{"compound": "monoclinic scandium oxide", "space_group": "C2/m", "system": "+1.2% shear, axes [001] and [010]", "experiment": "unstrained Sc2O3 (Ia-3): band gap = 5.7 eV", "method": "DFT-r2SCAN", "calculated band gap [eV]": 4.3}